compound & case & theory & remark & infrared intensity per cell for polarization perpendicular to the surface [km/mol] \\
\hline
α-cristobalite SiO$_2$(101) surface with 4.9 single silanol groups per nm² & band of the O-H stretch of OH bonded to Zr (one mode per cell) at the reacting site after the step Zr-O-H* + HfCl4 → Zr-O-HfCl3* + HCl (earlier: ZrCl4 binds at O-H and loses Cl as HCl, then H2O replaces the grafted group's Cl with OH, releasing HCl (three times)), cell area 1.6 nm² & GGA-PBEsol & not checked against measurements; the product may have lower forms & 35 \\